DFT (r2SCAN) run on Ru₅Cu (P6̄2m) finished: resistivity ρ at 300 K = 27.0 μΩ cm
DFT (PBEsol) run on SrHfPd₂Al (I4̄m2) finished: resistivity ρ at 300 K = 63.8 μΩ cm
DFT (PBEsol) run on BaLuTe2 (R-3m), on the lattice of BaLaTe2 finished: resistivity ρ at 300 K = 36.9 μΩ cm
DFT (r2SCAN) run on PtAu (P63/mmc) finished: resistivity ρ at 300 K = 5.7 μΩ cm [expt.: Au0.5Pt0.5 (alloy): resistivity 43.5 μΩ cm (quenched single-phase solid solution, approximate maximum near 50% Au)]
DFT (PBEsol) run on CaF2-type nickel disilicide, ε = +3% along [110], all other strain components zero finished: resistivity ρ at 300 K = 11.3 μΩ cm [expt.: unstrained NiSi2 (Fm-3m): resistivity 50 μΩ cm]
DFT (PBEsol) run on Ti₂Ge (P6̄2m) finished: resistivity ρ at 300 K = 33.5 μΩ cm
DFT (PBEsol) run on Zr₂RuRh (Fm3̄m) finished: resistivity ρ at 300 K = 28.2 μΩ cm
DFT (PBEsol) run on YPd₄Ag (F4̄3m) finished: resistivity ρ at 300 K = 23.5 μΩ cm
DFT (r2SCAN) run on TaCuPtPd (I-4m2) finished: resistivity ρ at 300 K = 66.5 μΩ cm
DFT (r2SCAN) run on TaNbMo₃ (R3m) finished: resistivity ρ at 300 K = 6.2 μΩ cm
DFT (r2SCAN) run on MoNi₃ (P6₃/mmc) finished: resistivity ρ at 300 K = 32.5 μΩ cm
DFT (PBEsol) run on HfTi2Ru (P4/mmm) finished: resistivity ρ at 300 K = 24.0 μΩ cm
DFT (r2SCAN) run on Hf₄CN₃ (Cmmm), using the Ti₄CN₃ cell parameters finished: resistivity ρ at 300 K = 6.8 μΩ cm
DFT (PBEsol) run on VTa₂ (P3̄m1) finished: resistivity ρ at 300 K = 26.7 μΩ cm
DFT (PBEsol) run on SrAgZn₂Ga (Imm2), using the SrMgZn₂Ga cell parameters finished: resistivity ρ at 300 K = 21.9 μΩ cm
DFT (r2SCAN) run on Cu2Si (P-62m) finished: resistivity ρ at 300 K = 15.6 μΩ cm
DFT (PBEsol) run on ordered Ba₀.₅Ca₀.₅Si₂ (I4̄m2) finished: resistivity ρ at 300 K = 36.1 μΩ cm
DFT (r2SCAN) run on BaSrPdAg (Amm2) finished: resistivity ρ at 300 K = 18.7 μΩ cm
DFT (r2SCAN) run on ScRhPt₂ (P4/mmm), using the ScRhAu₂ cell parameters finished: resistivity ρ at 300 K = 18.0 μΩ cm
DFT (PBEsol) run on YCoAl₅ (P4/mmm) finished: resistivity ρ at 300 K = 9.8 μΩ cm
DFT (r2SCAN) run on NbZrCN (R3m) finished: resistivity ρ at 300 K = 32.4 μΩ cm
DFT (PBEsol) run on Hf₃ZrC₂N₂ (Pmm2) finished: resistivity ρ at 300 K = 11.0 μΩ cm
DFT (PBEsol) run on CuSbSe (Pmn2₁) finished: resistivity ρ at 300 K = 36.8 μΩ cm
DFT (r2SCAN) run on IrPdNi2Ge2 (P4mm) finished: resistivity ρ at 300 K = 36.3 μΩ cm